When Ca3B2N4 (No. 148) is calculated with r2SCAN, the theoretical band gap E_g is 2.79 eV. We ran HSE06 on Te3O7 (No. 2) and found that its theoretical band gap E_g is 2.28 eV.